Simulation summary

compound & symmetry & system & theory & mean outward shift of the defect site's first shell of neighbours [Å] & largest shift of a host atom [Å] \\
\hline
Al5P4As & R3m, no. 160 & V_P× defect (site 1 of 4), cell size N_atoms = 30 & DFT (LDA) & -0.194 & 0.369 \\
TaNbC2 & P3m1, no. 156 & Ta_Nb× defect, cell size N_atoms = 36 & DFT-PBEsol & -0.007 & 0.007 \\